Calculated properties

Crystal	Space group	System	Functional	Result
ZrIBr	P21/m	gap: HSE06, wavelength: 589, thickness: 500	r2SCAN+rVV10	theoretical Kane parameter Ep for the transition across the lowest direct bandgap 0.03 eV
CsNiI3	Pm-3m	-	r2SCAN+rVV10 fit to orders, mean field	T_N^MF (total-energy mapping) 879 K
IrCo3S8	R-3, #148	-	r2SCAN	maximum local magnetic moment 1.33 μ_B; volume magnetization μ0M 0.27 T; magnitude of the spin polarisation P at the Fermi energy 100 %
NbCuGa	Cmcm	-	r2SCAN	mean atomic volume 14.3 Å^3/atom
CaO6	Ccce, #68	-	r2SCAN	density ρ 2.65 g cm⁻³; cohesion energy 3.44 eV atom⁻¹
Co5S4Br2	Pm, #6	-	r2SCAN+rVV10	mean atomic volume 19.9 Å^3/atom
MnOsF6	R-3	-	r2SCAN	magnetization M 0.38 Bohr magnetons per atom
Sn3La2Sr3	Cmcm, #63	-	r2SCAN	formation energy per atom -0.79 eV atom⁻¹